First-principles data

4H-CSi, Na atom occupying a Si lattice site (Na$_{Si}$), 4H polytype, quasicubic silicon site, -3 charge state, defect density 1 × 10²⁰ cm⁻³, without phonon-electron scattering by r2SCAN + T-matrix and Boltzmann transport (remark: this method missed its lab check on dopants that give free carriers; the defect's scattering is probably a little low) → mean defect-induced phonon scattering rate at 2 THz 0.25 ns⁻¹, mean defect-induced phonon scattering rate at 3 THz 1.3 ns⁻¹, mean defect-induced phonon scattering rate at 4 THz 5.3 ns⁻¹, mean defect-induced phonon scattering rate at 6 THz 230 ns⁻¹, mean defect-induced phonon scattering rate at 8 THz 110 ns⁻¹, mean defect-induced phonon scattering rate at 12 THz 100 ns⁻¹
MgO in Fm-3m, Pt on Mg's site, neutral, 2 unpaired electrons, 1e20 defects/cm³ by PBEsol (partly with r2SCAN force constants) + T-matrix and Boltzmann transport (remark: the same calculation in r2SCAN missed its lab check; leaves out scattering by the defect's spin or reorientation) → mean defect-induced phonon scattering rate at 2 THz 12 ns⁻¹, mean defect-induced phonon scattering rate at 3 THz 470 ns⁻¹, mean defect-induced phonon scattering rate at 4 THz 170 ns⁻¹, mean defect-induced phonon scattering rate at 6 THz 55 ns⁻¹, mean defect-induced phonon scattering rate at 8 THz 54 ns⁻¹, mean defect-induced phonon scattering rate at 12 THz 120 ns⁻¹
ZnInGaO$_{4}$ (zinc indium gallium oxide) in R3m, O vacancy, ordered structure, O site coordinated by 1 Ga and 3 Zn, neutral charge state, defect concentration 1×10²⁰ cm⁻³ by r2SCAN + T-matrix and Boltzmann transport (remark: this method missed its lab check; the real, disordered material conducts heat much less well; a lower structure may have been missed; this charge state may not be the stable one) → mean defect-induced phonon scattering rate at 0.5 THz 0.051 ns⁻¹, mean defect-induced phonon scattering rate at 1 THz 0.89 ns⁻¹, mean defect-induced phonon scattering rate at 1.5 THz 6.7 ns⁻¹, mean defect-induced phonon scattering rate at 2 THz 68 ns⁻¹, mean defect-induced phonon scattering rate at 3 THz 67 ns⁻¹, mean defect-induced phonon scattering rate at 4 THz 76 ns⁻¹
corundum-type Ga$_{2}$O$_{3}$, P atom occupying an O lattice site (P$_{O}$), N$_{defect}$ = 1e20 cm^-3, charge state -1, free-carrier scattering omitted by HSE06 (partly with r2SCAN force constants) + T-matrix and Boltzmann transport (remark: the same calculation in r2SCAN missed its lab check on dopants that give free carriers; the defect's scattering is probably a little low) → mean defect-induced phonon scattering rate at 1.5 THz 8.4 ns⁻¹, mean defect-induced phonon scattering rate at 2 THz 58 ns⁻¹, mean defect-induced phonon scattering rate at 3 THz 190 ns⁻¹, mean defect-induced phonon scattering rate at 4 THz 130 ns⁻¹, mean defect-induced phonon scattering rate at 6 THz 130 ns⁻¹, mean defect-induced phonon scattering rate at 8 THz 170 ns⁻¹
zincite (OZn), C atom occupying a Zn lattice site (C$_{Zn}$), off-centre C configuration, q = +2, n$_{def}$ = 1 × 10^20 cm^-3, phonon–electron scattering omitted by HSE06 (partly with r2SCAN force constants) + T-matrix and Boltzmann transport (remark: the same calculation in r2SCAN missed its lab check on dopants that give free carriers; the defect's scattering is probably a little low; the longest shear waves are probably too slow; rough, as an atom is too loosely held to be harmonic) → mean defect-induced phonon scattering rate at 0.5 THz 0.47 ns⁻¹, mean defect-induced phonon scattering rate at 1 THz 20 ns⁻¹
BN in F-43m, In on B's site, neutral, 1e20 defects/cm³ by HSE06 (partly with r2SCAN force constants) + T-matrix and Boltzmann transport (remark: the same calculation in r2SCAN missed its lab check; from a small supercell, whose images affect the defect strongly) → mean defect-induced phonon scattering rate at 3 THz 3.6 ns⁻¹, mean defect-induced phonon scattering rate at 4 THz 30 ns⁻¹, mean defect-induced phonon scattering rate at 6 THz 550 ns⁻¹, mean defect-induced phonon scattering rate at 8 THz 82 ns⁻¹, mean defect-induced phonon scattering rate at 12 THz 71 ns⁻¹, mean defect-induced phonon scattering rate at 16 THz 110 ns⁻¹
monoclinic HfO$_{2}$ in P2$_{1}$/c, In atom occupying a Hf lattice site (In$_{Hf}$), N$_{defect}$ = 1e20 cm^-3, charge state -1, free-carrier scattering omitted by PBEsol (partly with r2SCAN force constants) + T-matrix and Boltzmann transport (remark: the same calculation in r2SCAN missed its lab check on dopants that give free carriers; the defect's scattering is probably a little low; the host's anharmonic force constants fit less well than usual) → mean defect-induced phonon scattering rate at 1.5 THz 1.2 ns⁻¹, mean defect-induced phonon scattering rate at 2 THz 3.8 ns⁻¹, mean defect-induced phonon scattering rate at 3 THz 13 ns⁻¹, mean defect-induced phonon scattering rate at 4 THz 22 ns⁻¹, mean defect-induced phonon scattering rate at 6 THz 19 ns⁻¹, mean defect-induced phonon scattering rate at 8 THz 43 ns⁻¹
bixbyite In$_{2}$O$_{3}$ in Ia$\bar{3}$, Pd atom occupying an In lattice site (Pd$_{In}$), In site with S$_{6}$ symmetry, charge state +1, free-carrier scattering neglected, defect concentration 1 × 10²⁰ cm⁻³ by r2SCAN + T-matrix and Boltzmann transport (remark: this method missed its lab check on dopants that give free carriers; the defect's scattering is probably a little low) → mean defect-induced phonon scattering rate at 0.5 THz 0.018 ns⁻¹, mean defect-induced phonon scattering rate at 1 THz 0.24 ns⁻¹, mean defect-induced phonon scattering rate at 1.5 THz 1.0 ns⁻¹, mean defect-induced phonon scattering rate at 2 THz 3.1 ns⁻¹, mean defect-induced phonon scattering rate at 3 THz 21 ns⁻¹, mean defect-induced phonon scattering rate at 4 THz 34 ns⁻¹
wurtzite AlN in P6$_{3}$mc, Ta atom occupying an Al lattice site (Ta$_{Al}$), N$_{defect}$ = 1e20 cm^-3, charge state +2, free-carrier scattering omitted by r2SCAN + T-matrix and Boltzmann transport (remark: this method missed its lab check on dopants that give free carriers; the defect's scattering is probably a little low) → mean defect-induced phonon scattering rate at 2 THz 8.1 ns⁻¹, mean defect-induced phonon scattering rate at 3 THz 200 ns⁻¹, mean defect-induced phonon scattering rate at 4 THz 460 ns⁻¹, mean defect-induced phonon scattering rate at 6 THz 120 ns⁻¹, mean defect-induced phonon scattering rate at 8 THz 92 ns⁻¹, mean defect-induced phonon scattering rate at 12 THz 110 ns⁻¹
α-Al$_{2}$O$_{3}$, H interstitial (H$_{i}$), N$_{defect}$ = 1e20 cm^-3, charge state +1, free-carrier scattering omitted by PBEsol (partly with r2SCAN force constants) + T-matrix and Boltzmann transport (remark: the same calculation in r2SCAN missed its lab check on dopants that give free carriers; the defect's scattering is probably a little low) → mean defect-induced phonon scattering rate at 2 THz 0.16 ns⁻¹, mean defect-induced phonon scattering rate at 3 THz 0.94 ns⁻¹, mean defect-induced phonon scattering rate at 4 THz 3.7 ns⁻¹, mean defect-induced phonon scattering rate at 6 THz 39 ns⁻¹, mean defect-induced phonon scattering rate at 8 THz 66 ns⁻¹, mean defect-induced phonon scattering rate at 12 THz 93 ns⁻¹
zinc-blende InP in F-43m, Li on In's site, charge -2, no free-carrier scattering, 1e20 defects/cm³ by r2SCAN + T-matrix and Boltzmann transport (remark: this method missed its lab check on dopants that give free carriers; the defect's scattering is probably a little low; the change in the bonds probably reaches beyond the atoms calculated) → mean defect-induced phonon scattering rate at 0.5 THz 0.11 ns⁻¹, mean defect-induced phonon scattering rate at 1 THz 2.2 ns⁻¹, mean defect-induced phonon scattering rate at 1.5 THz 18 ns⁻¹, mean defect-induced phonon scattering rate at 2 THz 48 ns⁻¹, mean defect-induced phonon scattering rate at 3 THz 130 ns⁻¹
AlSb (aluminum antimonide) in F$\bar{4}$3m, Ge atom occupying an Al lattice site (Ge$_{Al}$), N$_{defect}$ = 1e20 cm^-3, charge state +1, free-carrier scattering omitted by HSE06 (partly with r2SCAN force constants) + T-matrix and Boltzmann transport (remark: the same calculation in r2SCAN missed its lab check on dopants that give free carriers; the defect's scattering is probably a little low) → mean defect-induced phonon scattering rate at 0.5 THz 0.012 ns⁻¹, mean defect-induced phonon scattering rate at 1 THz 0.25 ns⁻¹, mean defect-induced phonon scattering rate at 1.5 THz 2.2 ns⁻¹, mean defect-induced phonon scattering rate at 2 THz 13 ns⁻¹, mean defect-induced phonon scattering rate at 3 THz 12 ns⁻¹
wurtzite GaN in P6$_{3}$mc, Cd atom occupying a Ga lattice site (Cd$_{Ga}$), N$_{defect}$ = 1e20 cm^-3, charge state -1, free-carrier scattering omitted by r2SCAN + T-matrix and Boltzmann transport (remark: this method missed its lab check on dopants that give free carriers; the defect's scattering is probably a little low) → mean defect-induced phonon scattering rate at 1 THz 0.072 ns⁻¹, mean defect-induced phonon scattering rate at 1.5 THz 0.48 ns⁻¹, mean defect-induced phonon scattering rate at 2 THz 2.6 ns⁻¹, mean defect-induced phonon scattering rate at 3 THz 140 ns⁻¹, mean defect-induced phonon scattering rate at 4 THz 58 ns⁻¹, mean defect-induced phonon scattering rate at 6 THz 44 ns⁻¹
rutile SnO2 in P42/mnm, In on Sn's site, charge -1, no free-carrier scattering, 1e20 defects/cm³ by PBEsol (partly with r2SCAN force constants) + T-matrix and Boltzmann transport (remark: the same calculation in r2SCAN missed its lab check on dopants that give free carriers; the defect's scattering is probably a little low) → mean defect-induced phonon scattering rate at 1.5 THz 0.12 ns⁻¹, mean defect-induced phonon scattering rate at 2 THz 0.54 ns⁻¹, mean defect-induced phonon scattering rate at 3 THz 18 ns⁻¹, mean defect-induced phonon scattering rate at 4 THz 11 ns⁻¹, mean defect-induced phonon scattering rate at 6 THz 48 ns⁻¹, mean defect-induced phonon scattering rate at 8 THz 24 ns⁻¹
cubic diamond (C), Co interstitial (Co$_{i}$), N$_{defect}$ = 1e20 cm^-3, charge state -1, free-carrier scattering omitted by HSE06 (partly with r2SCAN force constants) + T-matrix and Boltzmann transport (remark: the same calculation in r2SCAN missed its lab check on dopants that give free carriers; from a small supercell, whose images affect the defect strongly) → mean defect-induced phonon scattering rate at 4 THz 7.0 ns⁻¹, mean defect-induced phonon scattering rate at 6 THz 590 ns⁻¹, mean defect-induced phonon scattering rate at 8 THz 240 ns⁻¹, mean defect-induced phonon scattering rate at 12 THz 110 ns⁻¹, mean defect-induced phonon scattering rate at 16 THz 200 ns⁻¹, mean defect-induced phonon scattering rate at 24 THz 180 ns⁻¹
zinc-blende AsGa, H atom occupying an As lattice site (H$_{As}$), q = -2, H relaxed off-site to a vacancy–interstitial-like geometry, no electron–phonon scattering, defect density 1e20 cm⁻³ by PBEsol (partly with r2SCAN force constants) + T-matrix and Boltzmann transport (remark: the same calculation in r2SCAN missed its lab check on dopants that give free carriers; the defect's scattering is probably a little low; from a small supercell, whose images affect the defect strongly; rough, as an atom is too loosely held to be harmonic; rough, as it relaxed to another structure than r2SCAN's; that move may be an artifact of one k-point; rough, as its distortion may be an artifact of one k-point) → mean defect-induced phonon scattering rate at 0.5 THz 5.4 ns⁻¹, mean defect-induced phonon scattering rate at 1 THz 31 ns⁻¹, mean defect-induced phonon scattering rate at 1.5 THz 68 ns⁻¹, mean defect-induced phonon scattering rate at 2 THz 86 ns⁻¹, mean defect-induced phonon scattering rate at 3 THz 93 ns⁻¹, mean defect-induced phonon scattering rate at 4 THz 200 ns⁻¹
cubic AsB, O atom occupying an As lattice site (O$_{As}$), off-centre O configuration, q = +1, n$_{def}$ = 1 × 10^20 cm^-3, phonon–electron scattering omitted by r2SCAN + T-matrix and Boltzmann transport (remark: this method missed its lab check on dopants that give free carriers) → mean defect-induced phonon scattering rate at 1.5 THz 1.3 ns⁻¹, mean defect-induced phonon scattering rate at 2 THz 4.1 ns⁻¹, mean defect-induced phonon scattering rate at 3 THz 23 ns⁻¹, mean defect-induced phonon scattering rate at 4 THz 87 ns⁻¹, mean defect-induced phonon scattering rate at 6 THz 99 ns⁻¹, mean defect-induced phonon scattering rate at 8 THz 100 ns⁻¹
diamond-cubic Ge in Fd-3m, Rh on Ge's site, charge -1, no free-carrier scattering, 1e20 defects/cm³ by PBEsol (partly with r2SCAN force constants) + T-matrix and Boltzmann transport (remark: the same calculation in r2SCAN missed its lab check on dopants that give free carriers; rough, as its electronic state depends on the k-points; the host's gap nearly or wholly closes in this functional; the force constants are rough; sensitive to a small gap between the defect's levels) → mean defect-induced phonon scattering rate at 0.5 THz 6.0 ns⁻¹, mean defect-induced phonon scattering rate at 1 THz 120 ns⁻¹, mean defect-induced phonon scattering rate at 1.5 THz 31 ns⁻¹, mean defect-induced phonon scattering rate at 2 THz 66 ns⁻¹, mean defect-induced phonon scattering rate at 3 THz 66 ns⁻¹, mean defect-induced phonon scattering rate at 4 THz 14 ns⁻¹